Calculated properties

* bilayer of GaSe-type GaInS2 (S-Ga-In-S from the bottom) on SnS2 sliding from AbC AbbA to AbC BccB stacking, sites lettered from the bottom, anions in capitals, strained to a common lattice: r2SCAN+rVV10 (remark: not checked against measurements; the shear stress is rough) peak interlayer shear stress (out of AbC BccB stacking) 334 MPa
* a parallel bilayer of GaS sliding from AbbA BccB to AbbA CaaC stacking, at +4% biaxial strain, sites lettered from the bottom, anions in capitals: r2SCAN+rVV10 (remark: not checked against measurements; the shear stress is rough) maximum interfacial shear stress between the sliding layers 335 MPa
* bilayer of GaSe-type Ga2SSe (S-Ga-Ga-Se from the bottom) on ZrS2 sliding from AbC AbbA to AbC BccB stacking, sites lettered from the bottom, anions in capitals, strained to a common lattice: LDA (remark: not checked against measurements) peak interlayer shear stress (out of AbC AbbA stacking) 535 MPa
* antiparallel bilayer of CdI2-type ZnBr2 on SnS2 sliding from AbC AcB to AbC BaC stacking, sites lettered from the bottom, anions in capitals, strained to a common lattice: LDA (remark: not checked against measurements) peak interlayer shear stress (AbC AcB start) 307 MPa
* parallel BN bilayer along the Ab Bc → Ab Ca sliding path, under a vertical pressure of 2 GPa, sites lettered from the bottom, anions in capitals: rev-vdW-DF2 (remark: not checked against measurements) maximum interfacial shear stress between the sliding layers 420 MPa